Formula, Space group, Case, Theory, Remark, Result
hexagonal Mg3La3Au2In, "P-62m, #189", -, MACE-MPA-0 (machine-learned potential), -, ΔHf -0.56 eV per atom
trigonal Ru3Ir2Co (10-10), "P-3m1, #164", 6.9 Å film, DFT-LDA, doubtful: it includes the strain energy of another functional's geometry, surface energy γ 3.59 J m⁻²
WRu12, Im-3, "(001) surface, 7.1 Å film", PET-OMat-S (machine-learned potential), -, surface energy γ 2.69 J m⁻²
monoclinic NbO2 (001), "P21/c, #14", 7.6 Å film, GGA-PBEsol, -, surface energy γ 1.30 J m⁻²
orthorhombic Mn2Fe2Co3 (100), "Imm2, #44", 3.6 Å film, MACE-MPA-0 (machine-learned potential), -, surface energy γ 2.44 J m⁻²
triclinic Pb2Sn3HgS6, "P1, #1", -, HSE, -, theoretical largest gap near EF 0.587 eV; theoretical HOMO-LUMO gap 0.587 eV
hexagonal Nb2ZnAl3 (10-10), "P63/mmc, #194", 8.9 Å film, HSE, -, theoretical VBM–CBM gap 0.00 eV
orthorhombic LuPtAl, "Pnma, #62", -, rMS-RPBEl, -, electronic DOS in a window of about ±0.4 eV centered on the Fermi energy 0.466 states/eV per atom
orthorhombic Ag3AsS4 (100), "Pmn21, #31", 11.6 Å film, r²SCAN, -, theoretical VBM–CBM gap 1.41 eV
monoclinic CsTiTe2, "C2/c, #15", -, sX-LDA, doubtful, direction-averaged hole mass mh (harmonic mean) 0.893 mₑ
Co2Pt2NiAl5, Amm2, -, HSE, -, magnetic moment per atom 0.26 μB/atom
Zr2Ti5N7, R-3m, -, MS1, -, electronic DOS in a window of about ±0.4 eV centered on the Fermi energy 0.386 states/eV per atom
monoclinic InGa2BP4, "Pm, #6", -, GGA-PBEsol, -, theoretical VBM–CBM gap 0.60 eV
Fr2PdSe2, Immm, -, HSE, -, theoretical largest gap near EF 1.782 eV; theoretical HOMO-LUMO gap 1.782 eV
orthorhombic AgCu2PS4, "Pmn21, #31", -, HSEsol, -, E_onset (α = 10 μm⁻¹) 3.250 eV; 589 nm reflectivity 22.84 %; index of refraction at 589 nm 2.831; k at 589 nm 0.000; index of refraction at 193 nm 2.390; k at 193 nm 1.217
Sc6P2As3Sb, C2/m, -, DFT-LDA, -, electronic DOS in a window of about ±0.4 eV centered on the Fermi energy 0.170 states/eV per atom
trigonal Ti2TaRu6Al3, "P-3m1, #164", -, r²SCAN+SOC, doubtful: it includes the strain energy of another functional's geometry, ΔHf -0.84 eV per atom
Sn3Ge3Si8, P1, "neutral Sn interstitial, 42-atom cell, from the pure elements", SG4, doubtful: it includes the strain energy of another functional's geometry, energy of formation 2.00 eV
monoclinic GaAl4PAs4, "Cm, #8", "Si_As center (next to 3 Al and 1 Ga), 1 in 20", HSE, -, theoretical largest gap near EF 1.798 eV; theoretical HOMO-LUMO gap 0.000 eV
Ni7As2Te, I4/mmm, "Zn substituting for Ni (12-fold site), 14.3% Zn", HSE, -, electronic DOS in a window of about ±0.4 eV centered on the Fermi energy 0.440 states/eV per atom
C3NH5Br, P-1, "sheet, 2 layers", r²SCAN+D3(BJ), doubtful, direction-averaged hole mass mh (harmonic mean) 6.753 mₑ
corundum-type V2O3, R-3c, "(11-20) surface, 7.2 Å film", HSE, doubtful: the result may owe much to the strain of another method's geometry, valence band maximum below the vacuum level 5.12 eV
ScPd2Ag, P4/mmm, -, HSE, -, electronic DOS in a window of about ±0.4 eV centered on the Fermi energy 0.289 states/eV per atom
monoclinic MoVSeTe3, "C2/m, #12", "free-standing 2D crystal, 2 layers", r²SCAN+rVV10, -, vacuum work function 5.03 eV
rhombohedral Ta3TiV6Cu2, "R3m, #160", -, PET-OMAD-S (machine-learned potential), -, Voigt–Reuss–Hill shear modulus 64.63 GPa; polycrystalline Young's modulus (Hill) 172.3 GPa; highest phonon frequency at q = 0 for the cell used in the calculation 357.3 cm⁻¹; mixing energy relative to Ti2V3Cu and Ta2V3Cu in the R-3m structure 1.681 meV per atom; Poisson's ratio (Hill) 0.333; longitudinal acoustic velocity (polycrystalline average) 5.071 km/s
orthorhombic CoSn4 (010), "Ccce, #68", 17.2 Å film, DFT-LDA, -, vacuum work function 4.28 eV
cubic FeNi2O4, "Fd-3m, #227", -, MS2, -, magnetic moment per atom 0.57 μB/atom
trigonal Ru2CoAg, "P3m1, #156", -, MACE-MPA-0 (machine-learned potential), -, softest optical mode frequency at q = 0 (negative if unstable) 62.17 cm⁻¹
tetragonal PbTe3 (100), "P4/nmm, #129", 8.9 Å film, optPBE-vdW, doubtful: the reference from which the result counts may be unsound, surface energy γ 0.31 J m⁻²
rhombohedral PbHfO3 (11-20), "R-3, #148", 11.3 Å film, GGA-PBEsol, -, electron affinity (EA) 2.65 eV
WPtNi2, I-4m2, "(100) surface, 5.5 Å film", HSE, doubtful: it includes the strain energy of another functional's geometry, surface energy γ 2.93 J m⁻²
hexagonal TiCuGa, "P-62m, #189", -, PET-OMat-S (machine-learned potential), -, mean atomic volume 14.8 Å3/atom